Formula  Case  Method  Remark  Average displacement of the anions with respect to the cations [Å]  Anion effective charge Z_eff averaged over its displacement [e]
HfO2:Sr (Pca2₁, 3.12% cation-site substitution, 1.56% of O sites vacant for charge balance)  (111) film at -2% biaxial strain, one quasi-random Hf31SrO63 cell, uniform polarization reversal through the tetragonal structure  r2SCAN+rVV10  the tetragonal structure is distorted  0.562  -1.95
polar orthorhombic (Pca2_1) ZrO2, La on 3.12% of cation sites, Gd on 3.12% of cation sites, compensating O vacancies on 1.56% of O sites  stress-free, one quasi-random Zr30LaGdO63 cell, uniform polarization reversal with oxygen crossing the cation planes, through Pbcm  r2SCAN+rVV10  -  0.701  -2.02
polar orthorhombic (Pca2_1) ZrO2, Al on 3.12% of cation sites, Gd on 3.12% of cation sites, compensating O vacancies on 1.56% of O sites  stress-free, one quasi-random Zr30AlGdO63 cell, uniform polarization reversal with oxygen crossing the cation planes, through Pbcm  r2SCAN+rVV10  -  0.755  -2.00
polar orthorhombic HfO2 (space group 29) with a cation-site Ti fraction of 6.25%  stress-free, one quasi-random Hf30Ti2O64 cell, uniform polarization reversal with the polar and spacer layers swapping roles  r2SCAN+rVV10  -  0.568  -1.95
(Zn, Si)-codoped w-GaN with Zn on 25% and Si on 25% of cation sites  stress-free, one quasi-random Ga24Zn12Si12N48 cell, uniform polarization reversal through the layered hexagonal structure  r2SCAN+rVV10  -  1.267  -2.96
polar orthorhombic ZrO2 (space group 29) with a cation-site Ti fraction of 25%  stress-free, one quasi-random Zr24Ti8O64 cell, uniform polarization reversal with the polar and spacer layers swapping roles  r2SCAN+rVV10  -  0.390  -1.92
w-GaN:In with In at 33.3% of cation sites  (0001) film at +2% biaxial strain, one quasi-random Ga32In16N48 cell, uniform polarization reversal through the layered hexagonal structure  r2SCAN+rVV10  -  1.231  -3.04
ZrO2:Sc (Pca2₁, 6.25% cation-site substitution, 1.56% of O sites vacant for charge balance)  (111) film at -3% biaxial strain, one quasi-random Zr30Sc2O63 cell, uniform polarization reversal with the polar and spacer layers swapping roles  r2SCAN+rVV10  -  0.591  -1.98
ZrO2:Gd (Pca2₁, 6.25% cation-site substitution, 1.56% of O sites vacant for charge balance)  (111) film at +1% biaxial strain, one quasi-random Zr30Gd2O63 cell, uniform polarization reversal through the tetragonal structure  r2SCAN+rVV10  the tetragonal structure is distorted  0.501  -1.99
polar orthorhombic (Pca21) HfO2 with Ba on 3.12% of the cation sites and compensating vacancies on 1.56% of the O sites  (111) film at -1% biaxial strain, one quasi-random Hf31BaO63 cell, uniform polarization reversal through the tetragonal structure  r2SCAN+rVV10  -  0.545  -1.95
Hf0.5Zr0.5O2:(In,Ta) in the polar Pca2₁ phase, on 3.12% and 3.12% of cation sites respectively  stress-free, one quasi-random Hf15Zr15InTaO64 cell, uniform polarization reversal with the polar and spacer layers swapping roles  r2SCAN+rVV10  -  0.572  -1.96
polar orthorhombic (Pca21) Hf0.5Zr0.5O2 with Sc on 6.25% of the cation sites, compensating vacancies on 1.56% of the O sites and uncompensated vacancies on 1.56% of the O sites  stress-free, one quasi-random Hf15Zr15Sc2O62 cell, uniform polarization reversal through the tetragonal structure  r2SCAN+rVV10  -  0.543  -1.96
polar o-phase (Pca21) HfO2 containing uncompensated O vacancies at a site concentration of 6.25%  stress-free, Hf32O60 cell, uniform polarization reversal with the polar and spacer layers swapping roles  r2SCAN+rVV10  -  0.577  -2.06
polar orthorhombic (Pca21) Hf0.5Zr0.5O2 with Ce on 3.12% of the cation sites  stress-free, one quasi-random Zr16Hf15CeO64 cell, uniform polarization reversal with the polar and spacer layers swapping roles  r2SCAN+rVV10  -  0.568  -1.96
polar orthorhombic (Pca21) HfO2 with Ca on 3.12% of the cation sites and compensating vacancies on 1.56% of the O sites  (001) film at -1% biaxial strain, one quasi-random Hf31CaO63 cell, uniform polarization reversal with oxygen crossing the cation planes, through Pbcm  r2SCAN+rVV10  -  0.688  -2.00
polar orthorhombic (Pca21) Hf0.5Zr0.5O2 with Gd on 3.12% of the cation sites and Ta on 3.12% of the cation sites  stress-free, one quasi-random Hf15Zr15GdTaO64 cell, uniform polarization reversal through the tetragonal structure  r2SCAN+rVV10  -  0.574  -1.96
Hf0.5Zr0.5O2:Mg (Pca2₁, 3.12% cation-site substitution, 1.56% of O sites vacant for charge balance)  (001) film at 0% biaxial strain, one quasi-random Zr16Hf15MgO63 cell, uniform polarization reversal with oxygen crossing the cation planes, through Pbcm  r2SCAN+rVV10  -  0.703  -2.00
(Zn, Si)-codoped w-AlN with Zn on 16.7% and Si on 16.7% of cation sites  stress-free, one quasi-random Al32Zn8Si8N48 cell, uniform polarization reversal through the layered hexagonal structure  r2SCAN+rVV10  -  1.207  -2.97
polar orthorhombic (Pca2_1) Hf0.5Zr0.5O2, Y on 3.12% of cation sites, Gd on 3.12% of cation sites, compensating O vacancies on 1.56% of O sites  stress-free, one quasi-random Hf15Zr15YGdO63 cell, uniform polarization reversal with oxygen crossing the cation planes, through Pbcm  r2SCAN+rVV10  -  0.702  -2.02
HfO2:Ba (Pca2₁, 6.25% cation-site substitution, 3.12% of O sites vacant for charge balance)  stress-free, one quasi-random Hf30Ba2O62 cell, uniform polarization reversal with oxygen crossing the cation planes, through Pbcm  r2SCAN+rVV10  -  0.647  -2.06
Hf0.5Zr0.5O2:Sc (Pca2₁, 6.25% cation-site substitution, 1.56% of O sites vacant for charge balance)  stress-free, one quasi-random Hf15Zr15Sc2O63 cell, uniform polarization reversal through the tetragonal structure  r2SCAN+rVV10  -  0.543  -1.96
polar orthorhombic (Pca21) Hf0.5Zr0.5O2 with Al on 6.25% of the cation sites, compensating vacancies on 1.56% of the O sites and uncompensated vacancies on 3.12% of the O sites  stress-free, one quasi-random Hf15Zr15Al2O61 cell, uniform polarization reversal through the tetragonal structure  r2SCAN+rVV10  -  0.521  -2.11
(Ca, Ta)-codoped w-GaN with Ca on 33.3% and Ta on 16.7% of cation sites  stress-free, one quasi-random Ga24Ca16Ta8N48 cell, uniform polarization reversal through the layered hexagonal structure  r2SCAN+rVV10  -  1.184  -3.14
Hf0.5Zr0.5O2:(Al,Ta) in the polar Pca2₁ phase, on 3.12% and 3.12% of cation sites respectively  stress-free, one quasi-random Hf15Zr15AlTaO64 cell, uniform polarization reversal with oxygen crossing the cation planes, through Pbcm  r2SCAN+rVV10  -  0.721  -2.03